Calculated properties

Compound	Symmetry	System	Theory	Result
C14H10Br2Cu2N4	P21/c, no. 14	-	HSE	calculated minimum vertical gap between the valence and conduction bands 1.90 eV; calculated band gap with SOC 1.71 eV
Rb3ScAs2	Ibam, no. 72	-	r2SCAN+rVV10	C44 7.6 GPa; C55 9.1 GPa; C66 9.0 GPa
C10H8B2N4F4	C2/m	-	r2SCAN+rVV10	C 2p orbital occupancy per atom 2.7; barycentre of the filled part of the C 2p band referenced to the valence band edge Ev -5.21 eV; H 1s orbital occupancy per atom 0.7; barycentre of the filled part of the H 1s band referenced to the valence band edge Ev -6.65 eV; B 2p orbital occupancy per atom 1.1; barycentre of the filled part of the B 2p band referenced to the valence band edge Ev -7.31 eV
Hg3USe2Cl6	C2/m, no. 12	-	r2SCAN+rVV10	hole effective mass mh* at 11° from the (001) normal 29 m_0; hole effective mass along the b axis 36 m_0
Ba9Ca3Mo4N16	P21	-	HSE	calculated energy band gap 3.04 eV
CaEu2I6	P-31m, no. 162	Eu-151 Mossbauer data	r2SCAN+rVV10	Eu Mössbauer shift δ (w.r.t. EuF3) -13.4 mm/s; signed quadrupole coupling constant (QCC) of Eu -0.27 mm/s; main component Vzz of the EFG tensor at Eu -0.21 ×10²¹ V/m²; (Vxx − Vyy)/Vzz at the Eu site 0.00
ZrIrAl5	P4/mmm, no. 123	-	r²SCAN	plasma energy 5.35 eV; square root of the mean-square Fermi velocity 7.71 ×10⁵ m/s; bulk resistivity × electron mean free path 13.8 ×10⁻¹⁶ Ω m²; smallest principal plasma frequency 4.39 eV; max. plasma freq. 5.77 eV; ρ0λ along the best axis 11.9 ×10⁻¹⁶ Ω m²
ZrAuGaSn	Pmmm, no. 47	-	r²SCAN	Bader partial charge averaged over Zr sites 1.40 e; Bader partial charge averaged over Au sites -1.07 e; Bader partial charge averaged over Ga sites -0.25 e; Bader partial charge averaged over Sn sites -0.09 e